2×1-reconstructed Si(100) slab with both atoms of every dimer singly Cl-terminated, N atom (in C8H24N4Zr; bonded to 2 C and Zr, and to Si of the surface) of reacted Zr(NMe2)4 (split into C6H18ClN3Zr (with Cl from the slab, with no bond to the surface) and C2H6N (on Si)), areal coverage of 0.85 per square nanometer
functional: r²SCAN ΔSCF on r²SCAN+rVV10 geometries
remark: not checked against measurements; other products may be lower
ΔEb(N 1s) vs. gas-phase Zr[N(CH3)2]4 (N bonded to 2 C and Zr): 1.18 eV
ΔE_initial(N 1s) relative to N bonded to 2 C and Zr in Zr(NMe₂)₄(g): 2.73 eV
final-state (screening) part of the N 1s shift (relative to N bonded to 2 C and Zr in gaseous Zr(NMe2)4): -1.55 eV

monoclinic HfO2(010) slab contacted on both sides by TiN(001), with a surplus of 7.5 O atoms nm⁻², O atom (bonded to 2 Ti at 1.93 to 2.14 Å and 2 Hf at 2.13 to 2.46 Å; 4.6 Å from the defect's centre; 1.9 Å into the monoclinic HfO2(010) from the electrode's outer plane) at an O vacancy (2.1 Å into the monoclinic HfO2(010) from the electrode's outer plane) in a stack
functional: PBEsol ΔSCF on r²SCAN geometries
remark: atoms' shifts narrowly missed their lab check; one small model of the interface; includes a wider rearrangement of the stack
XPS binding-energy shift of O 1s from the same atom's defect-free value: 0.20 eV
O 1s binding-energy shift excluding final-state screening, vs. the same atom with no defect: 0.13 eV
final-state term of ΔEB(O 1s) relative to the same atom in the defect-free model: 0.07 eV